Simulation summary

We ran HISS on interstitial hydrogen near the interface between amorphous ZrO2 and the underlying amorphous Al2O3 (distance to interface 2 = 4.2 Å, in a-ZrO2, CN(O) = 1 at q = +1, CN(Zr) = 2 at q = -2) (remark: one site in one model; the H stays a proton, with its electrons on the stack's own atoms; the same calculation in HSE06 missed its lab check) and found that its defect effective U parameter centered on charge state 0 is -2.25 eV and its defect effective U parameter centered on charge state -1 is 2.51 eV.
When a single B adatom on monolayer 1T-SnS2 is calculated with r2SCAN+rVV10 (remark: not checked against measurements; may depend on the cell and k-mesh), the adatom adsorption energy E_ads (gas-phase atom as zero, negative if bound) is -5.189 eV.
When an O atom (bonded to 1 In and 2 Ga; 3.18 Å from the defect) at an O vacancy (charge 0; the missing O was bonded to 2 In and 1 Ga; nearest metals Ga at 1.4 Å, In at 2.1 Å, In at 2.5 Å, Ga at 2.9 Å and Ga at 3.3 Å) in indium gallium oxide (amorphous, 1 In per 2 Ga) is calculated with LAK on r2SCAN geometries (remark: such values missed their lab check; a learned potential made the glass; the sign means little, as η is near 1), the ¹⁷O quadrupole coupling C_Q (eQV_zz/h) is -4.31 MHz.
We ran LAK + defect scattering theory on a complex of fluorine at an interstitial site and an aluminum vacancy defect in tetragonal copper dialuminide (CuAl2) (I4/mcm, no. 140) (remark: not checked against measurements) and found that its average residual resistivity per at.% over crystal directions, dilute limit is 12.4 μΩ cm per at.%.
We ran r2SCAN ΔSCF on a complex of a chlorine atom occupying a carbon lattice site and a phosphorus atom occupying a silicon lattice site in 4H-silicon carbide (4H polytype, charge 0, on the C site with 4 Si at 1.88 to 1.90 Å and the Si site with 4 C at 1.89 to 1.90 Å, atom: P with 3 C at 1.81 Å and 3 Si at 2.47 Å, part of the defect) (remark: such values missed their lab check, which had only other elements) and found that its P 2p core-level shift with respect to P_Si in the +1 charge state is -2.00 eV, its initial-state contribution to the P 2p core-level shift relative to substitutional P on the Si site in charge state +1 is -1.75 eV and its final-state contribution to the P 2p core-level shift relative to P on the Si site in charge state +1 is -0.25 eV.
We ran ωB97X-D3(BJ) on the transition state of the gas-phase ligand exchange Zr(N(CH3)2)4 + SiH2Cl2 → Zr(N(CH3)2)3Cl + SiH2ClN(CH3)2 (step 2 of 2 on the singlet surface) and found that its d(Si–N) for the bond formed by the reaction is 1.88 Å and its Si-N MBO (bond formed on reaction) is 0.71.
We ran rev-vdW-DF2 on an additional CH3 adsorbed on Al/Co-terminated CoAl(110) precovered with 7.7 CH3 per square nanometre (slab cell with a surface area of 0.91 nm²) (remark: this method missed its lab check on clean surfaces; the program warned about an electronic state) and found that its surface binding energy of the adsorbate, Eb (negative if bound) is -1.29 eV and its change in adsorbate binding energy from the clean surface (positive = weakened, negative = strengthened) is 1.01 eV.
When an ordered monolayer of the alkyne C20H38 (R-C≡CH → RCC* + ½ H2, R = octadecyl) on (111) face of bare rhodium (4.02 × 10¹⁴ molecules/cm², 1 per cell) is calculated with r2SCAN+rVV10 on rev-vdW-DF2 geometries (remark: not checked against measurements), the grafting energy per molecule from the vapour onto the ungrafted surface (favourable when negative) is -3.85 eV and the work function of the surface without the monolayer is 5.24 eV.
We ran DFT (LDA) on bilayer In2S3 in the α-In2Se3 structure with oppositely polarized layers (octahedral sides inward, AbBcA BaCcB stacking) (under a normal load of 1 GPa, stacking sequence read from the bottom, uppercase = anion) (remark: not checked against measurements; a layer's own planes slip at some shifts, so it may keep its form only by symmetry) and found that its valence-band maximum (VBM) vs. vacuum above the slab is -5.360 eV and its energy of the conduction band bottom with the top-side vacuum level set to zero is -4.595 eV.
When polar Pca2₁ HfO2 containing Er on 6.25% of cation sites together with compensating O-site vacancies on 1.56% of O sites ((111) film with εxx = εyy = +2% in the film plane, one Hf30Er2O63 SQS supercell, homogeneous reversal, former spacer layers carrying the polarization afterwards and former polar layers acting as spacers) is calculated with HSE06 on r2SCAN+rVV10 geometries (remark: another path to the same state is lower; 4f levels left out), the computed VBM–CBM gap (at the transition state) is 5.14 eV.
When an ordered monolayer of the carboxylic acid C7H6O2 (R-COOH → RCOO* + H*, R = phenyl, H* on a surface anion) on uncoated GaN(10-10) substrate (3.04 × 10¹⁴ molecules/cm², 1 per cell) is calculated with optB88-vdW on rev-vdW-DF2 geometries (remark: this kind of calculation missed its lab check; such changes were mostly too negative), the surface-dipole contribution to the work function change on coating (vacuum-level step, no band bending) is -1.42 eV.
When gaseous Co(EtCp)H (name: (ethylcyclopentadienyl)hydridocobalt) is calculated with binary-encounter-Bethe (BEB) theory on G0W0 levels//ωB97X-D3(BJ) (remark: not checked against measurements), the k_ion (Maxwellian electrons, kBT = 2 eV) is 7.1e-16 m³/s, the k_ion (Maxwellian electrons, kBT = 3 eV) is 4.9e-15 m³/s, the k_ion (Maxwellian electrons, kBT = 5 eV) is 2.9e-14 m³/s and the k_ion (Maxwellian electrons, kBT = 10 eV) is 1.4e-13 m³/s.
We ran HISS + one-dimensional multiphonon theory with HSE06 coupling on a carbon atom occupying a silicon lattice site in beta-silicon nitride (spin state with total moment 1 μB for defect charge -1 and 0 μB for defect charge -2) (remark: one charge is never the lowest (negative U); such values missed their lab check badly, and real capture can be far faster) and found that its direct multiphonon-emission cross section for conduction-band electron capture at 300 K, q = -1 is 1.5e-16 cm².
When the reaction Co(acac)2(g) + 2 SiH2Cl2(g) → CoSi2(s) + 2 CH3CCH(g) + 2 HCHO(g) + 2 CO(g) + H2(g) + 4 HCl(g) (acac: acetylacetonate) is calculated with optB88-vdW//rev-vdW-DF2 (remark: this method missed its lab check, putting depositions too far uphill), the electronic reaction energy ΔEr is 10.19 eV, the ΔG at 200 °C with each gas at 1 bar is 3.70 eV, the ΔG at 300 °C with each gas at 1 bar is 2.52 eV and the ΔG at 400 °C with each gas at 1 bar is 1.33 eV.
When neutral Si–Ge bond hydrolysis in Si(OH)3–Ge(GeH3)3 (SiGe cluster model) in water (3 additional explicit water molecules, pure water, associative mechanism) is calculated with PBE0-D3(BJ)/SMD//B3LYP-D4 (remark: this method missed its lab check), the ΔG(separated reactants → reactant complex) at 25 °C is -1.7 kJ mol⁻¹, the ΔG_TS1 relative to the sum of the isolated reactants (Si–O bond making, T = 25 °C) is 55.6 kJ mol⁻¹, the Gibbs free energy of the first intermediate (adduct) relative to the separated reactants at 25 °C is 48.4 kJ mol⁻¹, the Gibbs free energy of TS2 (Si–Ge bond cleavage) relative to the separated reactants at 25 °C is 61.8 kJ mol⁻¹, the ΔG(IM2) relative to isolated reactants (bond cleaved, new group on central atom, T = 25 °C) is 37.3 kJ mol⁻¹ and the Gibbs free energy of TS3 (H transfer) relative to the separated reactants at 25 °C is 59.7 kJ mol⁻¹.
We ran r2SCAN on HSE06 geometries on a substitutional vanadium impurity in diamond (carbon) (charge -1, spin 1, about Td symmetry, nucleus: C with 4 C at 1.49 to 1.56 Å, 2.57 Å from the atom with the most spin, mean of 12 alike) and found that its Voronoi spin population of the atom is 0.019 electrons.